First-principles data

When the CN5Ti6 (100) surface (#12) (4.5 Å thin film) is calculated with PBE, the density of states within about 0.2 eV of the Fermi level is 0.409 states/eV per atom.
We ran MACE-MPA-0+D3(BJ) (machine-learned potential) on a neutral oxygen vacancy defect (next to 2 Nb, 4 O and 2 Y) in NbO4Y (#4) (24-atom cell, chemical potentials of the pure elements) and found that its formation energy is 5.27 eV.
In the lab, N4Si3 (amorphous) shows an electron affinity of 2.1 eV. We ran r²SCAN+D3(BJ) on the beta-N4Si3 (0001) surface (#176) (4.4 Å thin film) and found that its electron affinity is 4.30 eV.
When an isolated sheet of α-GeSe (#62) (N = 3 layers) is calculated with rev-vdW-DF2, the mean distance to the nearest neighbour is 2.568 Å, the height between the outermost atoms is 13.67 Å and the mean spacing of the layers is 5.526 Å.
When a neutral native gallium interstitial in ordered LiGa0.5Al0.5Ge (#160) (24 atoms per supercell) is calculated with r²SCAN, the theoretical gap between filled and empty levels is 0.000 eV.
When the (110) surface of SnGe (F-43m) (11.0 Å film, hydrogen-capped) is calculated with PBEsol, the ionization potential is 4.40 eV.
We ran PBE on In2SbP (P-4m2) (remark: doubtful: it includes the strain energy of another functional's geometry) and found that its energy of mixing from InP and InSb in the F-43m structure is 50.57 meV/atom.
When AuHgITe (#51) is calculated with PBEsol, the volume is 32.3 Å³/atom.
When neutral tin on the silicon site (site 9 of 9) in ordered Sn0.1Si0.9 (#8) (30 atoms per supercell) is calculated with r²SCAN, the mean outward shift of the defect site's first shell of neighbours is 0.168 Å and the largest shift of a host atom is 0.170 Å.
We ran PBE on a film, in (100) orientation, of BCsNa2O3 (around 9 angstroms thick, outermost oxygen swapped out for selenium) and found that its ionization potential is 3.30 eV.
When the As2BaCr2 (101) surface (#139) (7.6 Å thin film) is calculated with r²SCAN (remark: not the ground state; doubtful), the work function is 3.58 eV.
We ran LDA on InAlO3 (R32) and found that its formation energy is -2.62 eV/atom.
When the rock salt PbSe (001) surface (6.1 Å thin film) is calculated with PBE, the ionization potential is 4.26 eV.
Experimentally, bulk Se2Sn (CdI2 type, P-3m1) has a band gap of 0.97 eV (single crystal, 300 K, indirect, forbidden transitions, optical absorption edge). When an isolated sheet of 4H-Se2Sn (#186) (N = 2 layers) is calculated with r²SCAN+D3(BJ), the theoretical band gap is 0.89 eV.
When a neutral tellurium vacancy defect (next to 3 Mo) in ordered W0.5Mo0.5Te2 (#187) (24-atom cell, chemical potentials of the pure elements) is calculated with PBE (remark: doubtful: it includes the strain energy of another functional's geometry), the formation energy is 2.58 eV.
When the (110) surface of Fe2CoPd (P4/mmm) (3.9 Å film) is calculated with PBE, the surface energy is 1.95 J/m2.
We ran PBEsol on a substitutional nickel impurity at the aluminum site (site 2 of 6) in ordered Ta0.5Nb0.5MoAl6 (#47) (x_Ni = 8.33%) and found that its lattice constant a is 3.775 Å, its lattice constant b is 7.541 Å, its lattice constant c is 8.396 Å, its mean distance from the doped site to its 12 nearest neighbours is 2.730 Å and its change in volume per atom is -1.960 %.
When the (0001) surface of trigonal Te (P3121) (6.0 Å film) is calculated with PET-MAD-S 1.6 (machine-learned potential), the surface energy is 0.34 J/m2.
We ran optB86b-vdW on a substitutional cadmium impurity at the aluminum site (site 4 of 6) in ordered AlP0.5As0.5 (#156) (substituted fraction x = 1/24) (remark: doubtful) and found that its net spin moment of the cell is 0.480 μB and its largest spin moment on one atom is 0.039 μB.
We ran r²SCAN on SnGeO4 (I41/a) and found that its lattice constant a is 4.816 Å, its lattice constant c is 10.75 Å, its density is 6.801 g/cm³, its mean distance to the nearest neighbour is 1.831 Å and its shortest distance between two atoms is 1.780 Å.
Experimentally, O2Ti (rutile, P42/mnm) has a mean surface energy of 2.2 J/m² (anhydrous surface). When the rutile O2Ti (001) surface (#136) (7.4 Å thin film) is calculated with PW91 (remark: doubtful: it includes the strain energy of another functional's geometry), the surface energy is 1.58 J/m2.
We ran r²SCAN on a neutral H interstitial in Ta2TiC3 (Immm) (30-atom cell, from the pure elements) and found that its formation energy is 1.96 eV.
When the ordered Cd0.5Zn0.5S (11-20) surface (#156) (8.0 Å thin film) is calculated with PBEsol, the electron affinity is 4.14 eV.
When a substitutional aluminum impurity at the tin site in Rh2Sn (#62) (substituted fraction x = 1/8) is calculated with PBEsol, the density of states within about 0.4 eV of the Fermi level is 0.730 states/eV per atom.
When BiSb2ScSe2Te4 (#6) is calculated with SevenNet-0 (machine-learned potential), the bulk modulus is 12 GPa.
We ran PBE on TaW (#65) and found that its volume is 17.0 Å³/atom.
When a substitutional lead impurity at the copper site (site 1 of 2) in ordered CuIn0.5Ga0.5Se2 (#82) (substituted fraction x = 1/8) is calculated with PBEsol, the substitution energy is 1.47 eV.
We ran HSE06@PBE on ordered In0.5Ga0.25Al0.25N (#156) and found that its theoretical widest gap near the Fermi level is 1.729 eV and its theoretical gap between filled and empty levels is 1.729 eV.
We ran non-SCC DFTB+LJ (tight binding) on a sheet of 3R-MoS2 (R3m) (1 layer) and found that its electron effective mass is 0.61 m_e.
We ran PBEsol on a substitutional gallium impurity at the silicon site in MnP-type PdSi (x_Ga = 25%) and found that its density of states within about 0.4 eV of the Fermi level is 0.241 states/eV per atom.
We ran PBEsol on a substitutional indium impurity at the platinum site in Cs2I6Pt (#225) (substituted fraction x = 1/4) (remark: doubtful) and found that its net spin moment of the cell is 0.379 μB and its largest spin moment on one atom is 0.019 μB.
We ran PBEsol on the Al4Co (001) surface (#87) (7.5 Å thin film) and found that its work function is 4.15 eV.